DFT results

| crystal | symmetry | system | method | remark | result |
|---|---|---|---|---|---|
| single Mo vacancy on MoSi<sub>2</sub>(103) (C11b structure, Mo/Si termination) | - | unreconstructed surface | DFT (r2SCAN) | this method missed its lab check on pure metals' adatoms; may include the magnetism of the slab's underside; uses lower magnetic states in which it wasn't relaxed; this ideal face wouldn't be stable in equilibrium | barrier height for migration along the [010] direction 2.43 eV; E<sub>m</sub> along [010] (from the lowest metastable state on the path) 1.85 eV |
| amorphous In-Ga-Zn oxide (In:Ga:Zn = 5:1:3) | - | In atom (bonded to 5 O; to 6 O without the defect; 2.67 Å from the defect) at interstitial H (charge -1; as a hydroxyl; nearest metals Ga at 2.3 Å, Zn at 2.4 Å, In at 2.7 Å, Zn at 2.8 Å and In at 2.9 Å) | HSE06 on r2SCAN geometries | such values missed their lab check, which had only other elements; a learned potential made the glass; it may ionize in a larger cell; metals trap two of the electrons, and in HSE06 such forms are almost never as stable as charge +1; includes a lasting rearrangement of the glass; the sign means little, as η is near 1 | ¹¹⁵In quadrupolar coupling constant C_Q -204 MHz |
| silicon carbide | P6<sub>3</sub>mc | O substituting for C at the (0001) single Shockley-type stacking fault, (3,1) in Zhdanov notation,, 4H polytype, Zhdanov stacking sequence running towards the silicon face, in the 0 charge state | r2SCAN (VASP) | not checked against measurements; a lower structure may be missing | segregation energy at the site closest to the fault plane (relative to the bulk cubic site, negative if bound) -0.019 eV; segregation energy at the most favorable site near the fault (relative to the bulk cubic site, negative if bound) -0.136 eV |
| adsorbed-state conversion of Hf(NH<sub>2</sub>)I<sub>3</sub> into Hf(HI)(NH)I<sub>2</sub> on (100)-oriented HfN with hafnium/nitrogen surface termination | - | - | RPBE//rev-vdW-DF2 | - | forward barrier E<sub>a</sub>,fwd, referenced to the adsorbed reactant 2.51 eV |